Calculated properties

1. Ba1 O6 Pb4 Sr1 (space group Amm2, orthorhombic): TASK (remark: doubtful) hole conductivity effective mass (directional harmonic mean) 0.784 m_e
2. Bi2 Cl1 La1 O4 (space group P4/mmm, tetragonal): vdW-DF-C09 hole conductivity effective mass (directional harmonic mean) 1.017 m_e
3. Cu5FCl4 (space group I4/mmm): r2SCAN (remark: doubtful: the gap is so narrow that the bands may be inverted) hole conductivity effective mass (directional harmonic mean) 3.154 m_e
4. Ca1 Hg4 O8 Sr3 (space group Pm, monoclinic): vdW-DF2 hole conductivity effective mass (directional harmonic mean) 0.682 m_e
5. BaPdS2 (space group Cmcm), -2% biaxial strain in the (001) plane: TASK (remark: doubtful) hole conductivity effective mass (directional harmonic mean) 1.391 m_e
6. In2S3 (space group Cc), -4.5% uniaxial strain along [010]: PBEsol hole conductivity effective mass (directional harmonic mean) 0.992 m_e, strain-induced change in total energy 3.906 meV per atom, σ_uniaxial (tensile > 0) -0.998 GPa
7. Ga1 Se2 (space group P1, triclinic), +2.4% strain along the [100] axis, no transverse cell relaxation: SCAN (remark: doubtful) hole conductivity effective mass (directional harmonic mean) 1.396 m_e
8. tin monosulfide (SnS), sheet, fixed SnSe cell: LDA (remark: doubtful) hole conductivity effective mass (directional harmonic mean) 0.264 m_e
9. zircon-type gadolinium vanadate, ε_biax = +1.5% in the (100) plane: PBEsol (remark: doubtful) hole conductivity effective mass (directional harmonic mean) 5.068 m_e
10. rhombohedral selenium (space group R3̄, rhombohedral), at 1.5 GPa: rev-vdW-DF2 (remark: doubtful) hole conductivity effective mass (directional harmonic mean) 0.269 m_e; vs measured: Se (trigonal, P3121) at ambient pressure: hole mass = 1.4 m_e (density-of-states)
11. Ba1 Ni1 O2 (space group Cmcm, orthorhombic), ε_biax = +2.4% in the (100) plane: r2SCAN (remark: doubtful) hole conductivity effective mass (directional harmonic mean) 1.500 m_e
12. As1 Ba1 O3 (space group Fm3̄m, cubic): v2-sregTM (remark: doubtful) hole conductivity effective mass (directional harmonic mean) 0.661 m_e